Computed values

SrFe₂OS₂ (Pmmn)
functional: a test of r²SCAN's magnetic order (no splitting calculated)
average altermagnetic spin splitting (HSE06): 0.000 eV

ScTiNi₂Sn₂ (R3m)
functional: r2SCAN
magnetization M: 0.00 μ_B/atom

Cs2SrF4 (Pbam)
functional: HSE06
computed smallest direct gap: 7.62 eV

HfZr2Te3S2 (R-3m)
functional: r2SCAN
computed E_g: 0.00 eV

Np₂Ni₂₁B₆ (Fm3̄m)
functional: r2SCAN
remark: the magnetic order is undecided
magnetization M: 0.17 μ_B/atom

Cu₃MnO₅ (C2/m)
functional: r2SCAN
heat of formation: -1.06 eV atom⁻¹

Na₂Si₃O₇ (C2/c), compare: mixture
functional: RPBE
RPBE equilibrium volume: 10.92 Å3/atom
E_form (GGA-RPBE): -2.312 eV atom⁻¹

Th₂TiGeO₈ (I4̄m2)
functional: r2SCAN
cell volume per atom: 14.7 Å3/atom

YRe₄B₄ (P4₂/n)
functional: PBE
compression modulus: 257 GPa

CuV₂S₄ (F4̄3m)
functional: PBEsol
heat of formation: -0.84 eV atom⁻¹

NaBiTi₂O₆ (Pmc2₁)
functional: r2SCAN
cell volume per atom: 11.6 Å3/atom

LiMn3Co3P4 (P-6m2)
functional: r2SCAN
computed E_g: 0.00 eV